Within BLYP+D3(BJ), the (010) surface of CuTe2Br [P21/c] (4.8 Å film) is found to have an ionization potential of 5.17 eV.